When ordered Ge0.25Si0.75 [Pmmn] (+1.5% biaxial strain in the (001) plane) is calculated with MACE-MPA-0 (machine-learned potential), the volume is 21.4 Å³ per atom. When PbMgSnSe3 [Imm2] is calculated with HISS, the volume is 25.8 Å³ per atom.